Simulation summary

Ti₄GeN₃ (#194), tin atom occupying a germanium lattice site (Sn_{Ge}), 16.7% Sn-doped by r2SCAN+SOC => electronic density of states near the Fermi level (within about 0.4 eV) 0.451 states/eV per atom